Relaxed structures from a DFT study of interstitial H near the interface of amorphous SiO2 on β-Ga2O3(-201)

They can include metastable forms and reference structures, such as a clean host or a free molecule. Learned potentials proposed many of the starting structures, and made any amorphous part.

A periodic cell (Ga60HO156Si33, charge -1), relaxed in r2SCAN:
250
Lattice="10.5862 0 0 0.3246 10.5813 0 0 0 27.0751" pbc="T T T"
Ga 4.1 6.843 0.301
Ga 8.003 0.602 0.387
Ga 10.277 2.901 0.623
Ga 1.775 4.771 0.7
O 9.793 1.118 0.854
O 3.524 5.177 0.884
O 5.822 7.181 0.916
O 8.057 9.406 0.921
O 1.432 3.039 1.143
O 8.999 6.55 1.052
O 2.097 0.347 1.21
Ga 6.383 8.845 1.32
O 10.779 8.9 1.273
O 6.958 1.649 1.437
O 3.039 8.014 1.385
O 4.133 2.392 1.49
O 6.307 4.485 1.476
O 5.15 10.126 1.522
O 9.088 3.861 1.584
O 0.859 5.976 1.722
Ga 4.57 4.099 2.232
Ga 0.162 0.087 2.279
Ga 7.46 3.249 2.318
Ga 6.594 6.116 2.339
Ga 9.05 8.459 2.272
Ga 5.33 1.222 2.352
Ga 2.488 2.099 2.409
Ga 1.492 7.558 2.435
Ga 3.534 9.622 2.405
Ga 9.711 5.465 2.532
O 7.212 7.998 2.986
O 0.807 1.521 3.331
O 1.722 9.326 3.335
O 9.54 10.056 3.275
O 2.994 3.68 3.422
O 5.098 5.684 3.412
O 10.053 7.293 3.425
O 3.503 0.751 3.466
O 5.796 2.883 3.473
O 7.971 5.318 3.455
O 6.375 0.105 3.652
O 8.545 2.284 3.673
O 4.547 8.55 3.678
O 0.14 4.387 3.752
O 2.332 6.55 3.806
Ga 8.047 0.607 4.177
Ga 10.245 2.685 4.207
Ga 1.856 4.829 4.239
Ga 4.059 6.885 4.273
Ga 6.208 9.045 4.264
Ga 1.552 9.433 5.227
Ga 3.423 0.946 5.309
Ga 5.604 3.091 5.277
Ga 7.785 5.234 5.298
Ga 9.946 7.33 5.29
O 5.104 1.417 5.887
O 7.293 3.564 5.879
O 9.471 5.661 5.904
O 1.037 7.784 5.865
O 3.225 9.849 5.856
O 0.063 0.048 6.018
O 6.592 6.427 6.026
O 8.734 8.522 5.996
O 7.9 0.724 6.058
O 2.267 2.152 6.087
O 10.105 2.819 6.083
O 4.447 4.266 6.091
O 1.69 4.925 6.107
O 3.861 7.041 6.116
O 6.025 9.172 6.089
Ga 9.4 10.05 7.043
Ga 6.107 0.37 7.129
Ga 0.709 1.569 7.092
Ga 8.314 2.468 7.081
Ga 2.904 3.679 7.126
Ga 10.519 4.554 7.112
Ga 5.063 5.801 7.11
Ga 2.093 6.676 7.09
Ga 7.21 7.933 7.108
Ga 4.244 8.81 7.125
O 9.509 1.228 8.096
O 3.285 5.424 8.127
O 0.548 6.09 8.135
O 5.458 7.558 8.102
O 2.694 8.209 8.118
O 7.625 9.687 8.085
O 4.867 10.363 8.124
O 6.789 1.886 8.18
O 1.114 3.324 8.163
O 8.964 3.957 8.179
O 1.715 0.497 8.328
O 6.11 4.731 8.324
O 8.258 6.828 8.298
O 10.42 8.963 8.255
O 3.931 2.621 8.383
Ga 9.95 7.288 8.836
Ga 7.788 5.158 8.916
Ga 1.523 9.402 8.865
Ga 3.391 0.953 8.984
Ga 5.608 3.075 8.975
Ga 9.351 1.358 9.941
Ga 0.959 3.44 10.041
Ga 3.133 5.541 9.983
Ga 5.274 7.686 9.966
Ga 7.43 9.839 9.954
O 6.998 8.11 10.41
O 9.155 10.262 10.408
O 4.829 5.981 10.474
O 0.423 1.784 10.583
O 2.64 3.891 10.615
O 9.826 7.324 10.688
O 4.186 8.938 10.681
O 1.322 9.442 10.698
O 5.972 0.39 10.809
O 3.153 1.159 10.796
O 5.617 3.255 10.829
O 7.668 5.217 10.787
O 2.026 6.79 10.754
O 10.36 4.591 10.928
O 8.322 2.307 11.269
Ga 7.984 7.055 11.614
Ga 10.226 9.188 11.611
Ga 0.501 6.194 11.696
Ga 2.697 8.382 11.748
Ga 5.743 4.938 11.817
Ga 1.494 0.716 11.91
Ga 6.428 1.859 11.977
Ga 3.549 2.821 12.022
Ga 8.774 4.149 11.991
Ga 4.67 10.468 11.96
O 8.655 8.665 12.471
O 10.386 0.184 12.647
O 6.375 6.497 12.629
O 2.945 10.018 12.696
O 4.766 1.604 12.791
O 4.2 4.441 12.844
O 0.707 7.878 12.827
O 1.933 2.323 12.933
O 8.981 5.964 12.946
Ga 9.129 1.42 12.962
O 1.434 5.167 13.005
O 3.662 7.295 12.991
O 6.976 3.711 13.158
O 5.708 9.388 13.181
O 7.476 0.755 13.324
O 9.694 3.118 13.354
Ga 3.099 5.708 13.621
Ga 7.486 9.524 13.557
Ga 5.389 7.653 13.726
Ga 0.852 3.559 13.75
Si 8.42 6.584 14.428
Si 0.566 7.901 14.464
O 7.391 7.861 14.536
Si 6.979 3.877 14.825
O 0.862 9.398 14.946
O 1.681 6.875 15.04
O 9.789 7.231 15.043
O 7.794 5.262 15.153
O 4.821 7.247 15.398
O 7.635 2.539 15.473
O 5.49 3.987 15.486
O 0.733 4.227 15.451
O 9.209 0.384 15.566
O 3.144 5.162 15.639
Si 1.513 5.524 15.96
Si 0.444 10.467 16.084
O 1.09 1.187 16.247
Si 8.061 1.261 16.369
O 3.222 2.777 16.362
Si 4.168 4.083 16.398
O 6.796 0.357 16.846
Si 4.828 8.027 16.776
O 3.853 9.351 16.843
O 6.344 8.501 17.162
Si 2.084 2.031 17.25
O 0.983 5.999 17.375
O 0.464 9.6 17.433
O 8.875 1.697 17.671
O 4.443 4.546 17.923
O 8.105 4.124 18.002
O 4.223 7.112 17.983
Si 6.701 9.832 18.006
O 2.953 1.054 18.167
O 1.31 3.023 18.27
Si 3.749 10.115 18.286
O 9.114 6.421 18.576
O 6.452 6.075 18.749
Si 10.725 6.299 18.737
Si 8.415 2.752 18.813
Si 4.85 5.879 18.814
O 5.302 10.161 18.816
Si 7.897 5.414 18.987
Si 0.923 9.251 18.951
O 7.95 9.601 19.012
O 2.522 9.46 19.145
O 0.663 7.702 19.297
O 7.043 2.204 19.476
Si 0.598 3.462 19.682
O 0.501 5.078 19.714
O 9.726 2.792 19.754
O 10.493 10.164 19.835
O 4.268 5.89 20.315
Si 8.934 9.896 20.285
O 7.991 4.759 20.437
Si 6.911 1.729 21.049
O 1.383 3.036 21.007
O 8.02 0.538 21.126
O 5.429 1.05 21.244
O 9.048 8.632 21.296
O 3.272 10.353 21.714
H 6.963 6.19 21.847
Si 7.202 4.661 21.937
Si 4.337 5.509 21.926
O 7.338 2.92 21.994
O 5.517 4.447 22.117
Si 4.118 0.879 22.165
O 3.435 2.311 22.328
Si 2.239 3.368 22.338
O 2.883 4.842 22.293
O 0.84 8.829 22.517
Si 9.77 8.684 22.749
Si 2.125 9.816 22.797
O 4.507 6.781 22.938
O 8.295 4.856 23.194
O 1.137 0.601 23.328
O 9.255 10.04 23.503
O 9.25 7.383 23.559
O 4.6 0.455 23.652
O 1.332 3.143 23.7
O 3.034 9.198 23.983
Si 8.242 6.183 24.092
Si 0.879 1.754 24.401
O 6.703 6.552 24.403
Si 5.199 7.106 24.389
O 5.487 8.7 24.647
Si 4.396 9.859 24.601
O 9.906 1.601 24.828
Si 8.967 0.245 24.905
O 8.767 5.816 25.58
O 4.215 6.648 25.589
O 7.646 0.714 25.684
O 1.686 1.476 25.808
O 9.885 9.679 25.923
O 4.078 10.464 26.083
O 0.283 7.232 26.33
O 1.783 9.42 26.314
Si 2.269 0.198 26.64
O 0.148 4.639 26.723
Si 9.806 6.052 26.743
Si 0.371 8.792 26.688

A periodic cell (Ga60HO156Si33, charge -1), relaxed in r2SCAN:
250
Lattice="10.5862 0 0 0.3246 10.5813 0 0 0 27.0751" pbc="T T T"
Ga 4.136 6.831 0.304
Ga 8.031 0.595 0.372
Ga 10.301 2.901 0.646
Ga 1.796 4.772 0.715
O 9.811 1.123 0.865
O 3.546 5.172 0.883
O 5.854 7.179 0.916
O 8.081 9.403 0.921
O 9.006 6.551 1.07
O 2.106 0.347 1.22
O 1.455 3.043 1.161
Ga 6.407 8.845 1.331
O 10.812 8.89 1.283
O 6.979 1.646 1.419
O 3.068 8.007 1.38
O 4.15 2.39 1.491
O 6.328 4.484 1.474
O 5.167 10.122 1.519
O 9.106 3.872 1.583
O 0.868 5.986 1.714
Ga 4.594 4.095 2.238
Ga 0.185 0.087 2.287
Ga 5.353 1.22 2.345
Ga 7.48 3.243 2.313
Ga 6.618 6.113 2.342
Ga 9.071 8.459 2.279
Ga 2.51 2.098 2.423
Ga 1.516 7.559 2.437
Ga 3.556 9.619 2.412
Ga 9.727 5.469 2.554
O 7.232 8 2.99
O 0.826 1.521 3.34
O 1.746 9.323 3.338
O 9.561 10.055 3.278
O 3.019 3.679 3.43
O 5.117 5.684 3.41
O 10.069 7.292 3.433
O 3.522 0.749 3.469
O 5.817 2.88 3.469
O 7.987 5.318 3.462
O 6.397 0.103 3.643
O 8.566 2.282 3.665
O 0.164 4.383 3.749
O 4.569 8.546 3.676
O 2.355 6.543 3.799
Ga 8.066 0.607 4.178
Ga 10.262 2.685 4.214
Ga 1.877 4.826 4.248
Ga 4.079 6.882 4.276
Ga 6.227 9.048 4.269
Ga 1.56 9.438 5.232
Ga 3.43 0.951 5.313
Ga 5.611 3.098 5.274
Ga 7.79 5.241 5.305
Ga 9.953 7.337 5.298
O 5.113 1.423 5.881
O 7.301 3.567 5.874
O 9.48 5.664 5.902
O 1.048 7.785 5.861
O 3.235 9.853 5.853
O 0.068 0.054 6.015
O 6.596 6.437 6.023
O 8.738 8.53 5.993
O 7.907 0.731 6.055
O 2.271 2.158 6.084
O 10.11 2.825 6.084
O 4.452 4.274 6.086
O 1.696 4.931 6.11
O 3.867 7.046 6.115
O 6.032 9.18 6.089
Ga 9.404 10.057 7.046
Ga 6.112 0.378 7.128
Ga 0.713 1.575 7.096
Ga 8.318 2.475 7.082
Ga 2.909 3.685 7.128
Ga 10.523 4.561 7.116
Ga 5.066 5.81 7.112
Ga 2.098 6.683 7.094
Ga 7.213 7.942 7.111
Ga 4.248 8.816 7.126
O 9.512 1.234 8.094
O 3.288 5.431 8.127
O 0.55 6.099 8.136
O 5.461 7.566 8.101
O 2.697 8.217 8.117
O 7.63 9.696 8.082
O 4.871 10.371 8.119
O 6.791 1.895 8.176
O 1.117 3.331 8.162
O 8.965 3.966 8.178
O 10.426 8.966 8.249
O 1.72 0.5 8.323
O 6.115 4.738 8.316
O 8.265 6.835 8.292
O 3.935 2.625 8.375
Ga 9.953 7.297 8.843
Ga 7.789 5.17 8.917
Ga 1.526 9.408 8.87
Ga 3.395 0.958 8.982
Ga 5.609 3.085 8.972
Ga 9.344 1.37 9.943
Ga 0.952 3.455 10.04
Ga 3.126 5.556 9.985
Ga 5.267 7.698 9.968
Ga 7.426 9.851 9.953
O 6.993 8.121 10.4
O 9.152 10.27 10.402
O 4.824 5.991 10.468
O 0.417 1.797 10.574
O 2.635 3.903 10.607
O 2.015 6.806 10.746
O 9.816 7.342 10.693
O 4.175 8.95 10.675
O 1.312 9.454 10.7
O 5.961 0.403 10.794
O 3.148 1.169 10.788
O 5.606 3.271 10.822
O 7.659 5.237 10.783
O 10.353 4.611 10.921
O 8.307 2.322 11.256
Ga 7.968 7.077 11.62
Ga 10.213 9.202 11.62
Ga 0.494 6.212 11.699
Ga 2.688 8.396 11.748
Ga 5.734 4.955 11.822
Ga 1.484 0.727 11.902
Ga 6.419 1.869 11.958
Ga 3.545 2.837 12.014
Ga 8.761 4.168 11.982
Ga 4.658 10.483 11.958
O 8.635 8.691 12.475
O 10.373 0.204 12.638
O 6.353 6.524 12.624
O 2.934 10.032 12.692
O 4.76 1.621 12.781
O 4.186 4.458 12.842
O 0.689 7.886 12.834
O 1.929 2.332 12.915
O 8.958 5.985 12.949
Ga 9.116 1.434 12.969
O 1.429 5.183 13
O 3.646 7.309 12.989
O 6.959 3.753 13.139
O 5.691 9.407 13.177
O 7.456 0.782 13.313
O 9.686 3.135 13.327
Ga 3.091 5.725 13.631
Ga 7.466 9.553 13.568
Ga 0.845 3.564 13.723
Ga 5.371 7.675 13.74
Si 8.39 6.614 14.425
Si 0.538 7.915 14.474
O 7.356 7.885 14.532
Si 6.96 3.915 14.805
O 0.824 9.416 14.938
O 9.753 7.257 15.048
O 1.637 6.878 15.064
O 7.754 5.304 15.157
O 7.682 2.615 15.436
O 0.719 4.205 15.423
O 4.754 7.257 15.396
O 9.157 0.382 15.545
O 5.47 3.992 15.474
O 3.118 5.174 15.639
Si 1.476 5.505 15.951
Si 0.395 10.475 16.088
O 1.032 1.214 16.213
Si 8.018 1.3 16.323
O 3.184 2.796 16.334
Si 4.146 4.087 16.384
O 6.649 0.51 16.687
Si 4.76 8.053 16.772
O 3.707 9.308 16.878
O 6.265 8.601 17.057
Si 2.04 2.04 17.21
O 0.905 5.895 17.372
O 0.46 9.617 17.429
O 8.877 1.727 17.61
O 4.438 4.544 17.914
Si 6.639 9.953 17.876
O 4.247 7.113 18.011
O 2.913 1.077 18.121
O 8.168 4.108 18.212
O 1.281 3.026 18.256
Si 3.657 10.127 18.297
O 6.478 6.043 18.736
O 9.126 6.431 18.721
O 8.008 9.913 18.686
O 5.241 10.209 18.744
Si 4.878 5.866 18.801
Si 10.746 6.268 18.77
Si 8.492 2.657 18.853
Si 0.815 9.242 18.983
Si 7.909 5.43 19.111
O 0.799 7.64 19.232
O 2.416 9.571 19.209
O 7.142 2.141 19.568
Si 0.644 3.439 19.701
O 9.776 2.739 19.834
O 0.507 5.047 19.761
O 10.231 9.916 19.826
O 4.361 5.834 20.34
H 7.358 8.544 20.324
Si 8.575 9.447 20.262
O 7.877 4.948 20.654
Si 6.942 1.472 21.045
O 1.505 3.046 20.998
O 7.868 0.197 21.19
O 5.38 1.049 21.191
O 9.255 8.366 21.398
O 3.327 10.304 21.763
Si 7.325 4.287 22.032
Si 4.434 5.55 21.955
O 7.389 2.667 22.069
Si 4.152 0.83 22.194
O 5.752 4.647 22.213
O 3.493 2.269 22.424
Si 2.32 3.345 22.362
O 3.046 4.792 22.356
O 0.979 8.742 22.65
Si 9.907 8.596 22.809
O 4.572 6.843 22.939
Si 2.211 9.772 22.87
O 8.293 4.891 23.178
O 1.222 0.57 23.373
O 9.351 9.962 23.531
O 4.73 0.409 23.651
O 1.357 3.134 23.688
O 9.413 7.315 23.717
O 3.15 9.189 24.05
Si 8.32 6.189 24.15
O 6.782 6.62 24.28
Si 0.903 1.744 24.401
Si 5.265 7.138 24.411
Si 4.488 9.884 24.664
O 9.917 1.599 24.771
O 5.556 8.706 24.795
Si 9.009 0.221 24.893
O 8.733 5.733 25.642
O 4.312 6.586 25.59
O 7.68 0.697 25.661
O 1.664 1.485 25.838
O 9.934 9.718 25.973
O 4.107 10.549 26.101
O 0.263 7.232 26.328
O 1.829 9.405 26.324
Si 2.281 0.209 26.652
O 0.174 4.637 26.729
Si 0.406 8.788 26.701
Si 9.815 6.037 26.773

A periodic cell (Ga60HO156Si33, charge -1), relaxed in r2SCAN:
250
Lattice="10.5862 0 0 0.3246 10.5813 0 0 0 27.0751" pbc="T T T"
Ga 4.082 6.837 0.285
Ga 7.976 0.619 0.362
Ga 10.251 2.924 0.605
Ga 1.745 4.798 0.688
O 9.758 1.147 0.847
O 3.494 5.189 0.894
O 5.801 7.19 0.894
O 8.033 9.421 0.894
O 8.97 6.59 1.057
O 2.056 0.393 1.209
O 1.39 3.085 1.167
O 10.746 8.947 1.246
O 3.017 8.031 1.349
Ga 6.358 8.859 1.287
O 6.933 1.664 1.419
O 4.104 2.409 1.479
O 6.285 4.501 1.464
O 5.12 10.14 1.479
O 9.062 3.892 1.559
O 0.82 6.017 1.683
Ga 4.55 4.11 2.231
Ga 0.132 0.11 2.267
Ga 5.305 1.233 2.328
Ga 7.44 3.262 2.3
Ga 6.575 6.132 2.328
Ga 9.028 8.472 2.25
Ga 2.462 2.116 2.406
Ga 1.475 7.578 2.415
Ga 3.513 9.636 2.376
Ga 9.688 5.485 2.528
O 7.188 8.012 2.961
O 0.786 1.53 3.33
O 1.705 9.333 3.314
O 9.514 10.069 3.26
O 3.489 0.757 3.448
O 2.983 3.683 3.428
O 7.953 5.331 3.446
O 5.081 5.697 3.401
O 10.037 7.311 3.413
O 5.779 2.892 3.458
O 6.352 0.115 3.628
O 4.526 8.561 3.65
O 8.527 2.298 3.654
O 10.712 4.401 3.731
O 2.316 6.553 3.775
Ga 8.023 0.62 4.159
Ga 10.226 2.7 4.195
Ga 1.841 4.836 4.231
Ga 6.187 9.055 4.242
Ga 4.038 6.897 4.255
Ga 1.544 9.431 5.211
Ga 3.417 0.943 5.294
Ga 5.596 3.087 5.266
Ga 7.777 5.23 5.289
Ga 9.939 7.33 5.279
O 1.033 7.779 5.847
O 3.219 9.844 5.838
O 5.098 1.411 5.873
O 7.287 3.558 5.866
O 9.466 5.658 5.89
O 0.056 0.042 6.008
O 7.891 0.721 6.043
O 6.585 6.42 6.018
O 8.727 8.517 5.989
O 2.263 2.145 6.078
O 10.097 2.817 6.07
O 4.442 4.261 6.081
O 1.682 4.923 6.096
O 3.852 7.037 6.1
O 6.018 9.166 6.07
Ga 9.393 10.043 7.031
Ga 6.101 0.364 7.118
Ga 0.704 1.562 7.079
Ga 8.306 2.462 7.072
Ga 2.9 3.672 7.114
Ga 10.512 4.549 7.103
Ga 5.058 5.794 7.097
Ga 2.086 6.672 7.079
Ga 7.204 7.927 7.096
Ga 4.237 8.805 7.11
O 9.503 1.22 8.084
O 3.281 5.417 8.112
O 0.542 6.085 8.122
O 5.453 7.551 8.087
O 2.689 8.204 8.103
O 7.618 9.68 8.077
O 4.861 10.356 8.109
O 6.783 1.878 8.168
O 1.11 3.317 8.152
O 8.959 3.95 8.166
O 10.415 8.953 8.242
O 1.709 0.489 8.316
O 6.105 4.721 8.316
O 8.252 6.817 8.288
O 3.928 2.614 8.373
Ga 9.944 7.28 8.828
Ga 7.783 5.148 8.908
Ga 1.517 9.393 8.853
Ga 3.386 0.945 8.969
Ga 5.605 3.065 8.97
Ga 9.355 1.336 9.933
Ga 0.964 3.42 10.031
Ga 3.133 5.524 9.969
Ga 5.281 7.667 9.952
Ga 7.435 9.82 9.951
O 7.005 8.087 10.401
O 9.164 10.237 10.397
O 4.831 5.962 10.456
O 0.428 1.763 10.57
O 2.646 3.872 10.602
O 2.027 6.773 10.734
O 9.828 7.3 10.681
O 4.195 8.918 10.669
O 1.326 9.42 10.689
O 5.989 0.371 10.82
O 3.163 1.14 10.783
O 5.621 3.232 10.829
O 7.671 5.187 10.781
O 10.367 4.568 10.922
O 8.326 2.279 11.266
Ga 7.991 7.032 11.61
Ga 10.232 9.164 11.608
Ga 0.513 6.169 11.686
Ga 2.705 8.359 11.731
Ga 5.741 4.918 11.796
Ga 1.503 0.691 11.897
Ga 6.439 1.841 11.999
Ga 3.561 2.797 12.009
Ga 8.78 4.124 11.99
Ga 4.682 10.444 11.951
O 8.66 8.644 12.463
O 10.394 0.161 12.635
O 6.381 6.464 12.611
O 2.954 9.992 12.681
O 4.77 1.577 12.79
O 4.214 4.415 12.837
O 0.711 7.837 12.819
O 1.946 2.295 12.916
O 8.978 5.928 12.942
Ga 9.138 1.397 12.951
O 1.452 5.142 12.993
O 3.666 7.266 12.968
O 6.997 3.642 13.188
O 5.72 9.361 13.174
O 9.709 3.092 13.341
O 7.497 0.728 13.353
Ga 3.117 5.682 13.622
Ga 7.496 9.497 13.563
Ga 0.867 3.531 13.727
Ga 5.395 7.622 13.698
Si 8.425 6.541 14.429
O 7.399 7.818 14.517
Si 0.573 7.858 14.458
Si 7.009 3.816 14.857
O 0.852 9.369 14.907
O 1.689 6.833 15.047
O 9.797 7.187 15.039
O 7.805 5.22 15.163
O 0.744 4.176 15.43
O 4.817 7.184 15.359
O 5.511 3.917 15.507
O 7.701 2.52 15.56
O 3.16 5.105 15.629
O 9.281 0.378 15.702
Si 1.528 5.464 15.948
Si 0.511 10.386 16.12
O 1.176 1.082 16.317
O 3.229 2.746 16.426
Si 4.187 4.04 16.415
Si 8.104 1.238 16.476
Si 4.871 7.979 16.729
O 6.834 0.286 16.833
O 3.941 9.332 16.806
O 6.407 8.407 17.073
Si 2.144 1.94 17.327
O 1.002 5.895 17.376
O 0.61 9.417 17.396
O 8.794 1.626 17.864
O 4.468 4.531 17.931
O 4.263 7.087 17.953
Si 6.795 9.706 17.954
O 3.073 0.989 18.214
O 1.304 2.873 18.348
O 8.135 4.058 18.252
Si 3.87 10.044 18.282
O 9.172 6.38 18.63
O 6.492 6.068 18.735
Si 4.893 5.867 18.797
Si 0.197 6.208 18.755
O 5.42 10.014 18.807
Si 1.075 9.109 18.923
O 8.079 9.408 18.894
Si 8.358 2.647 19.054
Si 7.927 5.426 19.081
O 2.663 9.343 19.128
O 0.806 7.574 19.314
Si 0.623 3.38 19.75
O 0.554 4.997 19.737
O 6.982 2.316 19.787
O 10.639 10.024 19.772
O 9.73 2.787 19.925
Si 9.055 9.811 20.15
O 4.33 5.901 20.316
O 7.93 5.107 20.658
O 8.233 0.572 20.788
O 1.492 3.017 21.048
O 5.242 1.12 21.064
O 9.061 8.62 21.268
Si 6.912 1.463 21.353
O 3.159 10.423 21.699
Si 4.404 5.601 21.933
Si 7.341 4.411 22.011
Si 4.08 0.875 22.126
O 7.467 2.838 22.14
O 5.76 4.77 22.172
O 3.025 4.823 22.329
Si 2.298 3.378 22.4
O 3.456 2.301 22.545
O 0.815 8.884 22.515
H 6.863 0.682 22.618
Si 9.757 8.764 22.725
Si 2.077 9.879 22.816
O 4.491 6.894 22.93
O 8.278 5.059 23.161
O 1.101 0.645 23.41
O 9.246 10.124 23.454
O 4.639 0.331 23.55
O 9.254 7.493 23.599
O 1.298 3.222 23.712
O 2.994 9.223 23.978
Si 8.236 6.33 24.13
O 6.693 6.717 24.3
Si 0.803 1.844 24.415
Si 5.151 7.158 24.419
Si 4.337 9.908 24.61
O 9.812 1.71 24.781
Si 8.909 0.324 24.857
O 5.36 8.714 24.874
O 8.705 5.892 25.605
O 4.218 6.53 25.577
O 7.592 0.75 25.666
O 1.532 1.586 25.872
O 9.866 9.767 25.88
O 3.665 0.082 26.015
O 0.232 7.299 26.306
O 1.755 9.49 26.305
Si 2.193 0.299 26.632
O 10.704 4.686 26.698
Si 0.333 8.864 26.657
Si 9.786 6.105 26.751
